We ran r²SCAN on cubic SnPtBa in #198 and found that its phonon-limited resistivity at 300 K is 40.0 μΩ cm.
We ran r²SCAN on delafossite CuScO2 in R-3m (at 300 K) and found that its median free path (heat carriers) is 86 nm, its median speed (heat carriers) is 3.9 km/s and its median lifetime (heat carriers) is 25 ps.
We ran r2SCAN+rVV10 and r2SCAN on LiClO4·3H2O in P63mc and found that its largest longitudinal e is 0.13 C/m², its largest longitudinal d is 3.6 pC/N, its largest shear d is 2.5 pC/N, its size of hydrostatic d is 4.4 pC/N, its largest longitudinal g is 67.3 mV m/N and its largest thickness coupling k2 is 1.0 %.
We ran r²SCAN on the O(1s) photoemission peak of NZP-type BaZr₄P₆O₂₄ (reference: IrO2, in space group 136) and found that its binding energy from the valence band top is 529.04 eV, its binding energy shift is -0.96 eV, its initial state part of the shift is -3.65 eV and its screening part of the shift is 2.69 eV.
When monoclinic CdCa₂TeO₆ in #14 is calculated with r²SCAN, the rms displacement at 298 K (Te, a) is 0.059 Å, the rms displacement at 298 K (Te, b) is 0.056 Å, the rms displacement at 298 K (Te, c) is 0.059 Å, the rms displacement at 298 K (O, a) is 0.092 Å, the rms displacement at 298 K (O, b) is 0.089 Å and the rms displacement at 298 K (O, c) is 0.096 Å.
We ran r²SCAN on monoclinic MgI₂O₆ in #4 and found that its refractive indices for light polarised (along b) is 1.789, its refractive indices for light polarised (at θ = 69° from z and φ = 180° from x) is 1.883 and its refractive indices for light polarised (at θ = 21° from z and φ = 0° from x) is 1.897.
When orthorhombic Sc₄GeTe₃ in #65 is calculated with r²SCAN, the mean phonon frequency (Sc) is 173 cm-1, the mean phonon frequency (Ge) is 168 cm-1 and the mean phonon frequency (Te) is 109 cm-1.
We ran r²SCAN on rhombohedral BiCaO₃ in #146 (remark: signs depend on the cell's orientation) and found that its ions' part of the Pockels coefficient (r33) is 11.9 pm/V, its ions' part of the Pockels coefficient (r13) is 8.09 pm/V, its ions' part of the Pockels coefficient (r51) is 3.44 pm/V, its ions' part of the Pockels coefficient (r22) is 1.78 pm/V, its ions' part of the Pockels coefficient (r11) is 0.49 pm/V and its ions' part of the Pockels coefficient (r41) is -0.92 pm/V.